DFT results

Within rev-vdW-DF2, the band of the Ge-Cl stretch of Cl bonded to Ge (one mode per cell) at the reacting site before the step H* + Cl* → HCl(g) (at neighbouring atoms of two dimers in one row (Si-H and Ge-Cl)) on otherwise clean Si(001)-2×1 (2.4 nm² cell) (remark: not checked against measurements) is found to have an out-of-plane IR intensity per cell of 16 km/mol.